According to r2SCAN, Mg5ZnO6 (space group P2/m) has a formation energy of -2.8 eV/atom. At the r2SCAN level, Na2PdF3Br (space group Amm2) shows a formation energy of -2.0 eV/atom. At the r2SCAN level, Ca1 Mg1 O8 W2 (space group I-4) shows a formation energy of -2.7 eV/atom. At the r2SCAN level, ordered In0.75Ga0.25P0.25As0.75 (space group R3m) shows a formation energy of -0.4 eV/atom. At the HSE06 level, Mg3Au2In (space group P4/mmm) shows a formation energy of -0.4 eV/atom. According to rev-vdW-DF2, Au1 Ba2 Cu1 (space group P4/mmm) (remark: doubtful: it includes the strain energy of another functional's geometry) has a formation energy of -0.4 eV/atom. At the PET-MAD-S 1.6 (machine-learned potential) level, Fr2AgBiBr2Cl4 (space group I4/mmm) shows a formation energy of -1.5 eV/atom. At the r2SCAN level, Ba2SrCl6 (space group P-62m) shows a formation energy of -2.9 eV/atom. At the mBEEF level, F6 Li1 Pd1 Rb1 (space group P312) shows a formation energy of -2.4 eV/atom. According to LDA, Br1 Cl1 Lu1 Sc1 Se2 (space group Pmm2) has a formation energy of -2.0 eV/atom. According to r²SCAN+D3(BJ)-ATM, Ga2 Hf1 Mg1 O6 (space group R3) (remark: doubtful: it includes the strain energy of another functional's geometry) has a formation energy of -2.7 eV/atom. At the r2SCAN level, PdRh3 (space group P4/mmm) shows a formation energy of 0.0 eV/atom. According to PBEsol, Ag1 H6 Li1 Na1 Rh1 (space group P3m1) has a formation energy of -0.2 eV/atom. According to optB86b-vdW, Pt3 Ru2 (space group R-3m) (remark: doubtful: it includes the strain energy of another functional's geometry) has a formation energy of 0.0 eV/atom. According to HSE06, B2 Fe1 O6 Y1 (space group R-3) (remark: not the ground state) has a formation energy of -2.7 eV/atom. According to PBEsol, Ge2 Pd1 Pt5 Si1 (space group Amm2) has a formation energy of -0.5 eV/atom. According to optB86b-vdW, Cu2 Mg1 Sr1 (space group R3m) (remark: doubtful: it includes the strain energy of another functional's geometry) has a formation energy of 0.0 eV/atom. At the vdW-DF-cx level, S8 Ta1 Ti2 W1 (space group P3m1) (remark: doubtful: it includes the strain energy of another functional's geometry) shows a formation energy of -1.4 eV/atom. At the r2SCAN level, ordered NbSe0.25S0.75 (space group P-6m2) shows a formation energy of -1.0 eV/atom. According to PBEsol, Cd1 Hg1 S3 Zn1 (space group P3m1) has a formation energy of -0.5 eV/atom. According to HSE06, La2Rh4ZnIn5 (space group Cmmm) has a formation energy of -0.6 eV/atom. According to LDA, BaSeSO6 (space group R3) has a formation energy of -1.5 eV/atom. According to r²SCAN+rVV10, In2 Ni1 Pd1 Zn2 Zr2 (space group P-4m2) has a formation energy of -0.4 eV/atom. At the PBEsol level, Cr5W (space group C2/m) shows a formation energy of 0.1 eV/atom. According to TPSS, TiCo2ZnGe2 (space group P-3m1) (remark: doubtful: it includes the strain energy of another functional's geometry) has a formation energy of -0.3 eV/atom. According to PET-OMat-S (machine-learned potential), Cu3NiAl8 (space group Pm-3m) has a formation energy of -0.3 eV/atom. At the rev-vdW-DF2 level, Hf1 Pt4 W1 (space group Pmmm) (remark: doubtful: it includes the strain energy of another functional's geometry) shows a formation energy of -0.7 eV/atom. According to rVV10, Co1 O3 Si1 (space group Pmma) (remark: doubtful: the cell isn't fully relaxed) has a formation energy of -1.9 eV/atom. At the r2SCAN level, Ga1 La1 Pd2 (space group R-3m) shows a formation energy of -0.9 eV/atom. According to MACE-MPA-0+D3(BJ) (machine-learned potential), Al4 Cl4 S1 Se3 (space group P1) has a formation energy of -1.3 eV/atom. According to PBEsol, YAu3P (space group P4mm) has a formation energy of -0.5 eV/atom. According to LDA, Al3 Hg3 O2 S1 Sb3 (space group Cm) (remark: doubtful: it includes the strain energy of another functional's geometry) has a formation energy of -0.5 eV/atom.